Simulation summary

orthorhombic Y₃ZnN (space group Pnma, no. 62) by DFT (r2SCAN) → EFG tensor eigenvalue Vzz for Zn 1.59 ×10²¹ V/m², zinc electric field gradient (EFG) asymmetry parameter 1, absolute value of the nuclear quadrupole coupling constant of zinc 4.68 MHz, highest Zn NQR frequency 1.24 MHz, EFG tensor eigenvalue Vzz for N -0.50 ×10²¹ V/m², nitrogen electric field gradient (EFG) asymmetry parameter 0.55
orthorhombic V₆MoRu₅ (space group Cmmm, no. 65) by DFT (r2SCAN) → EFG tensor eigenvalue Vzz for Mo -1.33 ×10²¹ V/m², molybdenum electric field gradient (EFG) asymmetry parameter 0.18, absolute value of the nuclear quadrupole coupling constant of molybdenum 0.707 MHz, highest Mo NQR frequency 0.211 MHz
orthorhombic HfTiNi (space group Cmcm, no. 63) by DFT (r2SCAN) → EFG tensor eigenvalue Vzz for Hf 8.13 ×10²¹ V/m², hafnium electric field gradient (EFG) asymmetry parameter 0.19, absolute value of the nuclear quadrupole coupling constant of hafnium 662 MHz, highest Hf NQR frequency 141 MHz, EFG tensor eigenvalue Vzz for Ti 1.48 ×10²¹ V/m², titanium electric field gradient (EFG) asymmetry parameter 0.37
monoclinic La₆AsTe₅ (space group C2/m, no. 12) by r2SCAN+rVV10 → EFG tensor eigenvalue Vzz for As 0.75 ×10²¹ V/m², arsenic electric field gradient (EFG) asymmetry parameter 0.11, absolute value of the nuclear quadrupole coupling constant of arsenic 5.64 MHz, highest As NQR frequency 2.82 MHz